Compound & System & Method & Remark & Initial-state Ga 1s binding-energy shift (relative to its element's mean in the defect-free film) [eV] & Initial-state Ga 1s binding-energy shift (relative to the same atom without the defect) [eV] \\
\hline
a-InGaO (In:Ga = 1:2) & Ga atom (bonded to 5 O; 3.89 Å from the defect) at interstitial H (charge -1; as H on metal; nearest metals Ga at 1.5 Å, In at 2.7 Å, Ga at 2.8 Å, Ga at 3.5 Å and Ga at 3.6 Å) & DFT (r2SCAN) & not checked against measurements; a learned potential made the glass; usually not the lowest form at this charge; includes a lasting rearrangement of the glass; without the cell's charged background, about 0.2 eV higher per unit of positive charge; with the core hole its sign may differ & 0.01 & -0.02 \\
amorphous In-Ga oxide (In:Ga = 1:5) & Ga atom (bonded to 4 O and 1 H; to 5 O without the defect; 1.78 Å from the defect) at an O vacancy holding one H (charge +1; as H on metal; the missing O was bonded to 3 Ga; nearest metals Ga at 1.7 Å, Ga at 2.1 Å, Ga at 2.2 Å, Ga at 3.4 Å and Ga at 3.6 Å) & DFT (r2SCAN) & not checked against measurements; a learned potential made the glass; the structure isn't a minimum in HSE06; without the cell's charged background, about 0.2 eV higher per unit of positive charge; with the core hole its sign may differ & 0.65 & 0.62 \\
a-GaZnO (Ga:Zn = 5:1) & Ga atom (bonded to 4 O; 2.75 Å from the defect) (the lower in shift of 2 such) at interstitial H (charge -1; as a hydroxyl; nearest metals Zn at 2.2 Å, Ga at 2.6 Å, Ga at 2.7 Å, Ga at 2.8 Å and Ga at 2.9 Å) & DFT (r2SCAN) & not checked against measurements; a learned potential made the glass; metals trap two of the electrons; includes a lasting rearrangement of the glass; without the cell's charged background, about 0.2 eV higher per unit of positive charge; with the core hole its sign may differ & -0.28 & -0.35 \\
amorphous Ga2O3 & Ga atom (bonded to 4 O; 3.41 Å from the defect) at an O vacancy holding one H (charge +1; as H on metal; the missing O was bonded to 3 Ga; nearest metals Ga at 2.0 Å, Ga at 2.0 Å, Ga at 2.2 Å, Ga at 3.1 Å and Ga at 3.3 Å) & DFT (r2SCAN) & not checked against measurements; a learned potential made the glass; without the cell's charged background, about 0.2 eV higher per unit of positive charge; with the core hole its sign may differ & 0.26 & 0.05 \\